[HSE06 hybrid DFT] alpha-Al2O3, Fe at the Al position, charge 0, spin 5/2, about C3 symmetry, nucleus: Al with 6 O at 1.86 to 1.97 Å, 2.71 Å from the atom with the most spin: ²⁷Al quadrupolar coupling constant = 2.10 MHz, η_EFG = 0.00, atomic spin population (Voronoi partitioning) = -0.001 electrons, p-projected spin magnetization within the atom's PAW sphere = -0.001 electrons
[rev-vdW-DF2] one tin atom on an unsupported 1H-NbS2 monolayer with a pair of sulfur vacancies stacked directly above one another in the two faces (remark: the same calculation in r2SCAN+rVV10 missed its lab check; a lower state that displaces an atom of the sheet isn't counted): −ΔE_ads at the most stable site, relative to the free atom = 4.02 eV, energy relative to bulk Sn at its deepest site = -0.73 eV, most favorable site energy, adatom on the perfect sheet as reference = 0.23 eV
[r²SCAN+rVV10] hydroxylated m-ZrO2(-111) surface (coverages in nm⁻²: terminal OH 2.3, bridging OH 2.3, H2O 2.3), band of the bend of OH bonded to two Zr (the lower in wavenumber of 2 such; 3 modes per cell), lateral cell size 1.3 nm² (remark: such values missed their lab check in r2SCAN+rVV10): ω_harm (lowest mode of the band) = 744 cm⁻¹, maximum harmonic wavenumber among the band's modes = 753 cm⁻¹
[scalar-relativistic LDA] single gas-phase pair of neutral Cr and Zr atoms, spin-polarized (unrestricted), lowest state found (remark: unlike r2SCAN's): net unpaired electron count at an internuclear distance of 1.5 Å = 0.00
[PBEsol ΔSCF on r²SCAN geometries] InGaZnO4 (#10), Au at the Ga position, Ga and Zn ordered in rows, charge 0, atom: Zn with 5 O at 1.91 to 2.42 Å, 3.7 Å from the defect (remark: such values missed their lab check, which had only other elements): Zn 2p core-level binding energy shift from the defect-free crystal = -0.26 eV
[LC-ωPBE-D3(BJ)/SMD//B3LYP-D4] reaction in which HF, acting with HCl, splits the Si–O bond of Si(CH3)3–OSiH3 (a cluster model of a low-dielectric-constant organosilicate) in water, direct reaction with 1 M pre-associated etchant without forming an adduct, 3 extra explicit solvent waters (remark: this method missed its lab check; the change with temperature is unreliable): lg(k/s⁻¹) per bond from Eyring theory at 80 °C and c(preassociated etchant) = 1 mol/L = -1.0
[r2SCAN meta-GGA] NiAl (#221), Ta at the Al position, rich limits from the elemental reference phases or the onset of spontaneous vacancy formation, neglecting secondary compound phases (remark: not checked against measurements): dissolution energy of Ta from bulk Ta (Ni-rich) = 0.04 eV, dissolution energy of Ta from bulk Ta (Al-rich) = 1.10 eV
[r2SCAN meta-GGA] In-Ga-O in the amorphous phase (In:Ga at. ratio 3:1), In atom (bonded to 6 O; 2.91 Å from the defect) at interstitial H (charge +1; as a hydroxyl; nearest metals In at 2.5 Å, In at 2.6 Å, In at 2.8 Å, In at 2.9 Å and In at 2.9 Å) (remark: such values missed their lab check, which had only other elements; a learned potential made the glass): C_Q (e²qQ/h) of ¹¹⁵In = 141 MHz, quadrupolar asymmetry = 0.79
[harmonic transition-state theory on RPBE//rev-vdW-DF2] loss of H from the side group of cyclo[C(CH(CH2)(CH3))CHCHC(CH3)CHCH]* to the surface, giving cyclo[C(C(CH2)(CH3))CHCHC(CH3)CHCH]* + H*, on Ru(10-15): log₁₀ of the forward rate constant k_f (s⁻¹) at 200 °C = 7.0, log₁₀ of the forward rate constant k_f (s⁻¹) at 300 °C = 8.0, log₁₀ of the forward rate constant k_f (s⁻¹) at 400 °C = 8.7, log10 of the reverse rate coefficient in s⁻¹ per surface site at 300 °C, for unit coverages of the reacting species = 3.1
[r²SCAN+rVV10 on r²SCAN geometries] RuAl (Pm-3m), cleavage on the (310) plane, cut between atomic planes 0.94 Å apart, with Ru and Al outermost on both sides (remark: not checked against measurements; r2SCAN probably overstates the clean faces' magnetism): Griffith work of fracture after relaxation in a 1×1 in-plane cell (both fracture surfaces together) = 5.88 J/m2, unrelaxed work of separation (both surfaces combined) = 6.45 J/m2, maximum traction under rigid separation (estimated at the r2SCAN peak-traction opening) = 37.0 GPa
[r2SCAN meta-GGA] CuAl2 (I4/mcm), free-standing 3.96 nm thick (110) film, 37 atomic layers, both faces Al-terminated and cut 1.35 Å above the next Al layer, 300 K, current along [001], by projection on atomic spheres: ballistic conductance projected onto layer 1 from the top (Al), normalised to the total = 2.5 %, ballistic conductance projected onto layer 2 from the top (Al), normalised to the total = 1.1 %, ballistic conductance projected onto layer 3 from the top (Cu), normalised to the total = 6.1 %, ballistic conductance projected onto layer 4 from the top (Al), normalised to the total = 1.1 %, ballistic conductance projected onto layer 5 from the top (Al), normalised to the total = 2.3 %, ballistic conductance projected onto layer 6 from the top (Al), normalised to the total = 1.2 %
[HSE06 on r²SCAN geometries] amorphous phase of In-Ga-Zn-O with 1:2:1 cation stoichiometry, Zn atom (bonded to 4 O; 3.05 Å from the defect) at an O vacancy holding one H (charge -1; as H on metal; the missing O was bonded to 3 Ga; nearest metals In at 1.6 Å, Zn at 1.7 Å, In at 2.6 Å, Ga at 2.7 Å and Zn at 3.9 Å) (remark: such values missed their lab check; a learned potential made the glass; metals trap two of the electrons, and in HSE06 such forms are almost never as stable as charge +1): ⁶⁷Zn quadrupole coupling constant (C_Q) = 28.8 MHz